Simulation summary

Within r²SCAN ΔSCF, an In atom (neighbours O at 2.08, 2.10, 2.11, 2.12 and 2.27 Å; nearest metal Zn at 3.00 Å) in low-density non-crystalline InGaZnO4 (mass density 4.75 g/cm³) (undefected host, quenched structure no. 8) (remark: not checked against measurements; a learned potential made the glass) is found to have an In 3d core-level binding energy shift relative to the In average in the defect-free film of -0.13 eV.